Calculated properties

rev-vdW-DF2 predicts that the band of the antisymmetric C-H stretch of CH3 bonded to N (the higher in wavenumber of 2 such; 5 modes per cell) at the reacting site after the step O-H* + Mo(NMe2)4 → O-Mo(NMe2)3* + HNMe2 on low-cristobalite SiO$_{2}$(101) (single-silanol coverage: 4.9 nm⁻²) (A$_{cell}$ = 1.6 nm²) (remark: such values missed their lab check in r2SCAN+rVV10; the product may have lower forms) has an intensity-weighted mean harmonic frequency of 3022 1/cm.